First-principles data

[r²SCAN+rVV10 on rev-vdW-DF2 geometries] pristine (110) facet of W, ordered monolayer of the alkyne C6H10 (R-C≡CH → RCC* + ½ H2, R = butyl) (remark: this kind of calculation missed its lab check): packing density with the lowest energy per molecule (out of 3.54, 4.04 and 4.72) = 3.54 molecules/nm²
[BEEF-vdW on rev-vdW-DF2 geometries] (001) face of bare monoclinic HfO2, ordered monolayer of the thiol C10H5F17S (R-SH → RS* + H*, R = 1H,1H,2H,2H-perfluorodecyl, H* on a surface anion) (remark: this kind of calculation missed its lab check): packing density with the lowest energy per molecule (out of 1.9, 2.53 and 3.79) = 1.90 molecules/nm²
[optB88-vdW on rev-vdW-DF2 geometries] clean TiO2 anatase (101), ordered monolayer of the thiol C12H23F3S (R-SH → RS* + H*, R = 12,12,12-trifluorododecyl, H* on a surface anion) (remark: this kind of calculation missed its lab check; at one density or more, protons moved, so the layer isn't quite the equation's product): packing density with the lowest energy per molecule (out of 2.58, 3.45 and 3.88) = 2.58 molecules/nm²
[optB88-vdW on rev-vdW-DF2 geometries] bare α-Al2O3(0001), ordered monolayer of the phosphonic acid C12H27O3P (R-PO(OH)2 → RPO3H* + H*, R = dodecyl, H* on a surface anion) (remark: this kind of calculation missed its lab check; at one density or more, protons moved, so the layer isn't quite the equation's product; at one density or more, includes a rearrangement of the surface): packing density with the lowest energy per molecule (out of 2.56, 3.41 and 5.11) = 2.56 molecules/nm²
[r²SCAN+rVV10 on rev-vdW-DF2 geometries] bare Ta(110), ordered monolayer of the phosphonic acid C18H39O3P (R-PO(OH)2 → RPO3H* + ½ H2, R = octadecyl) (remark: this kind of calculation missed its lab check): packing density with the lowest energy per molecule (out of 3.72, 4.35 and 5.21) = 3.72 molecules/nm²
[optB88-vdW on rev-vdW-DF2 geometries] H-terminated Si(111) (one H per surface Si atom), ordered monolayer of the alkene C4H8 (Si-H* + R-CH=CH2 → Si-CH2CH2R*, R = ethyl) (remark: this kind of calculation missed its lab check): packing density with the lowest energy per molecule (out of 3.13, 3.91 and 5.21) = 3.91 molecules/nm²
[r²SCAN+rVV10 on rev-vdW-DF2 geometries] bare Ru(0001), ordered monolayer of the thiol C2H6S (R-SH → RS* + ½ H2, R = ethyl) (remark: this kind of calculation missed its lab check): packing density with the lowest energy per molecule (out of 3.97, 4.54 and 5.29) = 4.54 molecules/nm²
[rev-vdW-DF2] pristine (0001) facet of Co, ordered monolayer of the thiol C11H24OS (R-SH → RS* + ½ H2, R = 11-hydroxyundecyl) (remark: this kind of calculation missed its lab check): packing density with the lowest energy per molecule (out of 3.81, 4.76 and 5.44) = 5.44 molecules/nm²
[BEEF-vdW on rev-vdW-DF2 geometries] bare Cu2O(111) surface, ordered monolayer of the carboxylic acid C13H10O2 (R-COOH → RCOO* + H*, R = biphenyl-4-yl, H* on a surface anion) (remark: this kind of calculation missed its lab check; a non-stoichiometric surface may be more stable; at one density or more, not every molecule is bonded to the surface; at one density or more, protons moved, so the layer isn't quite the equation's product; at one density or more, includes a rearrangement of the surface): packing density with the lowest energy per molecule (out of 3.23 and 4.84) = 3.23 molecules/nm²
[optB88-vdW on rev-vdW-DF2 geometries] (001) face of bare monoclinic WO3, ordered monolayer of the carboxylic acid C12H24O2 (R-COOH → RCOO* + H*, R = undecyl, H* on a surface anion) (remark: this kind of calculation missed its lab check; at one density or more, protons moved, so the layer isn't quite the equation's product): packing density with the lowest energy per molecule (out of 1.84 and 3.69) = 3.69 molecules/nm²
[r²SCAN+rVV10 on rev-vdW-DF2 geometries] pristine (111) facet of Cu, ordered monolayer of the sulfonic acid C10H5F17O3S (R-SO3H → RSO3* + ½ H2, R = 1H,1H,2H,2H-perfluorodecyl) (remark: this kind of calculation missed its lab check): packing density with the lowest energy per molecule (out of 2.6, 3.04 and 3.64) = 3.64 molecules/nm²
[BEEF-vdW on rev-vdW-DF2 geometries] bare Au(111), ordered monolayer of the carboxylic acid C13H26O2 (R-COOH → RCOO* + ½ H2, R = dodecyl) (remark: this kind of calculation missed its lab check; without the herringbone reconstruction): packing density with the lowest energy per molecule (out of 3.92, 4.58 and 5.49) = 4.58 molecules/nm²
[r²SCAN+rVV10 on rev-vdW-DF2 geometries] bare rutile SnO2(110), ordered monolayer of the thiol C18H38S (R-SH → RS* + H*, R = octadecyl, H* on a surface anion) (remark: this kind of calculation missed its lab check; sensitive to the slab's thickness; at one density or more, the slab's gap closes, so charge may pass between its sides): packing density with the lowest energy per molecule (out of 2.33, 3.11 and 4.66) = 2.33 molecules/nm²
[BEEF-vdW on rev-vdW-DF2 geometries] bare wurtzite ZnO(10-10), ordered monolayer of the thiol C10H5F17S (R-SH → RS* + H*, R = 1H,1H,2H,2H-perfluorodecyl, H* on a surface anion) (remark: this kind of calculation missed its lab check): packing density with the lowest energy per molecule (out of 1.99, 2.39 and 2.98) = 2.98 molecules/nm²
[optB88-vdW on rev-vdW-DF2 geometries] (-111) face of bare monoclinic ZrO2, ordered monolayer of the thiol C11H24S (R-SH → RS* + H*, R = undecyl, H* on a surface anion) (remark: this kind of calculation missed its lab check; at one density or more, protons moved, so the layer isn't quite the equation's product): packing density with the lowest energy per molecule (out of 2.25 and 4.51) = 2.25 molecules/nm²